Ba3Sc2O5Se (P4/mmm) / r²SCAN / electrons per atom (filled shells, Se 4p): 5.4 / band centre from the valence band top (filled shells, Se 4p): -0.92 eV
Nb5Ru6Zn (Cmmm) / r²SCAN / electrons per atom (filled shells, Nb 4d): 4.1 / band centre from the Fermi level (filled shells, Nb 4d): -3.43 eV / electrons per atom (filled shells, Ru 4d): 7.3 / band centre from the Fermi level (filled shells, Ru 4d): -3.30 eV / electrons per atom (filled shells, Zn 3d): 10 / band centre from the Fermi level (filled shells, Zn 3d): -7.45 eV
LaIn8 (I4/mmm) / r²SCAN / electrons per atom (filled shells, La 5d): 2.2 / band centre from the Fermi level (filled shells, La 5d): -2.40 eV / electrons per atom (filled shells, La 4f): 0.2 / band centre from the Fermi level (filled shells, La 4f): -1.01 eV / electrons per atom (filled shells, In 5s): 1.2 / band centre from the Fermi level (filled shells, In 5s): -4.88 eV
LaPd2SnAs (P4/nmm) / r²SCAN / electrons per atom (filled shells, La 5d): 2.0 / band centre from the Fermi level (filled shells, La 5d): -2.46 eV / electrons per atom (filled shells, La 4f): 0.2 / band centre from the Fermi level (filled shells, La 4f): -1.82 eV / electrons per atom (filled shells, Pd 4d): 9.3 / band centre from the Fermi level (filled shells, Pd 4d): -3.38 eV